[r²SCAN] trigonal AgCu2 in P-3m1, (10-10) surface, slab thickness = 7.0 Å (remark: doubtful: the k-mesh, or the interpolation on it, may be too coarse): density of states within about 0.2 eV of the Fermi energy = 0.264 states/eV per atom
[GGA-PBEsol] Cu2ZnPbS4 in I-4, neutral Cu vacancy (site 1 of 2), 32-atom cell: density of states within about 0.4 eV of the Fermi energy = 0.324 states/eV per atom